- glassy InGaZnO4, Ga atom (bonded to 5 O; 3.49 Å from the defect) at interstitial H (charge -1; as H on metal; nearest metals Zn at 1.7 Å, Zn at 1.8 Å, Ga at 3.0 Å, Ga at 3.0 Å and Zn at 3.2 Å): DFT (r2SCAN) (remark: not checked against measurements; a learned potential made the glass; usually not the lowest form at this charge; without the cell's charged background, about 0.2 eV higher per unit of positive charge; with the core hole its sign may differ) Ga 1s binding energy shift in the initial-state approximation, relative to the Ga mean in the pristine film 0.11 eV, Ga 1s binding energy shift in the initial-state approximation, relative to the same atom without the defect -0.02 eV